cubic yttrium oxide [Ia-3, No. 206], pair made of N substituting for O and Ca substituting for Y, charge +2, spin 1, on the Y site with 6 O at a mean 2.28 Å, about C1 symmetry, nucleus: Y with 5 O at 2.13 to 2.28 Å and 1 N at 2.67 Å, 2.67 Å from the atom with the most spin by HSE06 (remark: the isotropic part lacks core polarization) -> A_iso(⁸⁹Y) -3.03 MHz, anisotropic ⁸⁹Y hyperfine parameter b (A∥ = a + 2b) -1.14 MHz